Simulation summary

interstitial H near the pseudomorphic Al$_{0.5}$Ga$_{0.5}$N/GaN(0001) interface (within GaN at 2.7 Å from interface 1, formed by its Ga face (0001) and Al$_{0.5}$Ga$_{0.5}$N, bonding changes from 1 N at charge +1 to 3 Ga at charge -1) was studied in HSE06 (remark: one site in one model; one charge is only metastable; this method missed its lab check; includes rebonding), where its vertical transition level relative to the valence band maximum of GaN, q = 0 → +1 equals 0.04 eV, its energy gained by relaxing the defect in charge state +1 from the geometry of charge state 0 equals 3.67 eV and its mass-weighted displacement ΔQ between charge states +1 and 0 equals 7.0 amu^½ Å.
2H-WS2 (P63/mmc) with V on 3.12% of the W sites (5.7×10²⁰ cm⁻³) (bulk layered crystal, periodic array of neutral dopants, at the undoped r2SCAN+rVV10 lattice) was studied in r²SCAN+rVV10 (remark: not checked against measurements), where its average linear lattice expansion if the cell were free to relax equals -0.180 %, its c-axis strain ε$_{c}$ for an unconstrained cell equals -0.717 %, its relative linear expansion perpendicular to c expected on cell optimization equals 0.088 %, its lattice strain Δa/a$_{0}$ normalised by the number of dopant atoms per unit volume equals -3.14 Å³ and its calculated bandgap shift caused solely by the dopants' lattice strain equals -0.038 eV.